Simulation summary

Q: What does DFT-r2SCAN give for a (101)-oriented film of Th2Cu (about 9 Å thick)?
A: The computed band-gap energy is 0.00 eV.

Task: estimate the DFT-PBE result for the (100) surface of TiMo (space group Cmmm) (4.8 Å film).
Answer: work function Φ 3.52 eV